Computed values

formula & space group & case & experiment & functional & result \\
\hline
UTe7O24 & R-3 & - & - & r2SCAN meta-GGA & crystallographic density D$_{x}$ 6.55 g/cm3; formation energy ΔE$_{cp}$ relative to the most competing phases 25 meV atom⁻¹; cohesive energy of the solid 4.00 eV per atom \\
YBiTe$_{3}$ & R$\bar{3}$m, no. 166 & temperature: 600, bands: hse06, carriers: holes, doping: 19 & - & AMSET without the carriers' screening of phonons (r²SCAN's bands fitted to HSE06's, with spin-orbit coupling) & p-type carrier mobility at 600 K computed with AMSET 3 cm²/Vs; hole drift mobility along the second-best axis at T = 600 K from AMSET 4 cm²/Vs; ratio of POP to total scattering rate for holes in the pristine crystal at T = 600 K 95 %; inverse hole lifetime due to polar phonons in the impurity-free crystal at 600 K 268.4 per ps; hole mobility at p = 10¹⁹ cm⁻³ and 600 K (AMSET) 3 cm²/Vs; AMSET-predicted p-type electrical conductivity at a carrier density of 10¹⁹ cm⁻³ and T = 600 K 8 S/cm \\
BiP$_{2}$O$_{6}$ & Ccce, no. 68 & - & - & r²SCAN+rVV10 & highest ²⁰⁹Bi NQR frequency 317.0 MHz \\
LaZn$_{12}$Al & Fm$\bar{3}$c, no. 226 & - & - & DFT-LDA & bulk modulus 101 GPa \\
NaBiCl$_{4}$ & P2$_{1}$/c, no. 14 & - & - & r2SCAN meta-GGA & atomic volume 29 A^3/atom \\
La$_{4}$Te$_{3}$I$_{2}$ & P$\bar{3}$m1, no. 164 & - & - & r2SCAN meta-GGA & ω$_{p}$,a 3.52 eV; unscreened plasma frequency along b 3.52 eV; ω$_{p}$ (E ∥ c) 0.34 eV \\
KWO$_{3}$ & Pm$\bar{3}$m, no. 221 & spin-orbit: if heavy & - & the Boltzmann equation for a metal (r²SCAN, scaled by Ziman's formula, with PBEsol's spin-orbit correction) & r2SCAN Ziman electron-phonon resistivity at 77 K, SOC-corrected where applicable 0.40 μΩ·cm \\
hexagonal HfB$_{2}$ & - & - & shear modulus = 223 GPa (ceramic), Young's modulus = 500 GPa (298 K) & r2SCAN meta-GGA & shear modulus G 253 GPa; E 572 GPa \\